First-principles data

orthorhombic Ag₃Sn (100)/rhombohedral InF₃ (011̄2) by r2SCAN+rVV10 -> smallest cross-interface atomic separation 2.39 Å, dipole-induced potential shift at the interface -2.53 eV
hexagonal PdTe (101̄0)/cubic BaZrO₃ (110) by r2SCAN+rVV10 -> smallest cross-interface atomic separation 3.23 Å, dipole-induced potential shift at the interface -0.459 eV
cubic Al (100)/hexagonal CuScO₂ (112̄0) by r2SCAN+rVV10 -> smallest cross-interface atomic separation 1.79 Å, dipole-induced potential shift at the interface 1.73 eV
orthorhombic Ru₅Si₃ (010)/cubic Ge (100), lattice match 2 by r2SCAN+rVV10 -> smallest cross-interface atomic separation 2.34 Å, dipole-induced potential shift at the interface -0.0983 eV
orthorhombic Y₄C₅ (010)/orthorhombic Ca₂Si (001) by r2SCAN+rVV10 -> smallest cross-interface atomic separation 1.86 Å, dipole-induced potential shift at the interface 0.149 eV
hexagonal NiSb (101̄0)/cubic MgS (100) by r2SCAN+rVV10 -> smallest cross-interface atomic separation 3.18 Å, dipole-induced potential shift at the interface 0.386 eV
TiSi₂ (010) (Cmcm)/monoclinic HfO₂ (101̄), lattice match 2 by r2SCAN+rVV10 -> smallest cross-interface atomic separation 1.88 Å, dipole-induced potential shift at the interface 0.261 eV
rhombohedral Sb (0001)/cubic PbF₂ (111), lattice match 2 by r2SCAN+rVV10 -> smallest cross-interface atomic separation 3.22 Å, dipole-induced potential shift at the interface -0.117 eV
hexagonal ZrNi₃ (0001)/cubic ThO₂ (111) by r2SCAN+rVV10 -> smallest cross-interface atomic separation 2.00 Å, dipole-induced potential shift at the interface 1.60 eV
cubic Al (110)/cubic KZnF₃ (110), lattice match 2 by r2SCAN+rVV10 -> smallest cross-interface atomic separation 1.74 Å, dipole-induced potential shift at the interface -0.791 eV
hexagonal Hf (0001)/hexagonal GaN (112̄0), lattice match 4 by r2SCAN+rVV10 -> smallest cross-interface atomic separation 2.21 Å, dipole-induced potential shift at the interface 0.688 eV
rhombohedral PtCoO₂ (0001)/cubic GaP (111)A, lattice match 2 by r2SCAN+rVV10 -> smallest cross-interface atomic separation 2.27 Å, dipole-induced potential shift at the interface 1.21 eV